1. tetragonal strontium molybdate: DFT (r2SCAN) enthalpy of formation -2.81 eV/atom; vs experimental value: formation enthalpy -370 kcal/mol (298 K)